At the spin-polarised G0W0@r2SCAN level, monoclinic VF4 (P21/c, No. 14) (start: r²SCAN) shows a r²SCAN-based G₀W₀ offset of the lowest unoccupied d level above the conduction band edge of 0.00 eV.

According to spin-polarised G0W0@r2SCAN, VS (P63/mmc) (start: r²SCAN) has a r²SCAN-based G₀W₀ offset of the lowest unoccupied d level above the conduction band edge of 0.00 eV.